Calculated properties

r²SCAN gives a carbon-for-nitrogen substitution (site 2 of 7) in Sc$_4$Al$_3$N$_7$ (space group R3m) (14.3% C) (remark: doubtful) a net magnetic moment of the simulation cell (spin only) of 0.070 Bohr magnetons and a highest spin moment of any atom of 0.053 Bohr magnetons. TM gives a neutral Ir vacancy in Zr3Ir2RhAl3 (space group P31m) (27-atom cell) a near-Fermi-level density of states (DOS, window half-width ≈ 0.4 eV) of 0.615 states/eV per atom. r²SCAN predicts that Sc$_4$Ir$_2$Rh (space group R$\bar{3}$m) has a length of lattice vector a of 4.515 Å, a length of lattice vector c of 22.08 Å, a ρ$_{calc}$ of 8.525 g cm⁻³, an average nearest-neighbor distance of 2.746 Å and a separation of the closest pair of atoms of 2.736 Å. SevenNet-l3i5 (machine-learned potential) predicts that PdGaAl (space group I4mm) (remark: without LO-TO splitting) has a highest-frequency Γ mode without LO–TO splitting of 296 cm-1. WC gives Mo$_2$Cr$_3$Fe (space group R$\bar{3}$m) a near-Fermi-level density of states (DOS, window half-width ≈ 0.4 eV) of 1.371 states/eV per atom. GGA-PBEsol gives Ba$_3$SrPBr$_5$ (space group Imm2) a theoretical bandgap of 1.7 eV. GGA-PBEsol gives a bismuth-for-scandium substitution in NiAs-type scandium monotelluride (1 in 18) a near-Fermi-level density of states (DOS, window half-width ≈ 0.4 eV) of 0.771 states/eV per atom. GGA-PBEsol predicts that Pd$_2$Te$_3$(11$\bar{2}$0) surface (space group R$\bar{3}$m) (8.2 Å film) has a near-Fermi-level density of states (DOS, window half-width ≈ 0.2 eV) of 0.481 states/eV per atom. r²SCAN gives a neutral La vacancy (next to 1 As, 2 Ge and 3 S) in La4GeAsS2 (space group P2/m) (32-atom cell, from the pure elements) an E$_f$ of 4.7 eV. HSE predicts that KBiSTe (space group R3m) has a formation enthalpy of -0.7 eV atom⁻¹. vdW-DF predicts that CrZn$_4$ (space group I4/m) has a net magnetization of 0.7 μ_B/atom. r²SCAN predicts that a neutral gold vacancy in NiAuZn$_6$ (space group P4/mmm) (32-atom cell) has an average nearest-neighbor outward relaxation at the defect site of -0.063 Å and a maximum host-atom displacement of 0.081 Å.